When Tc on Ga's site in wurtzite GaN (P63mc) (charge +1, spin 1/2, about Cs symmetry, nucleus: Ga with 4 N at 1.94 to 1.97 Å, 3.28 Å from the atom with the most spin, mean of 2 alike) is calculated with r2SCAN on HSE06 geometries, the C<sub>Q</sub>(⁶⁹Ga) is 6.88 MHz and the spin density integrated over the atom's Voronoi cell is 0.002 electrons.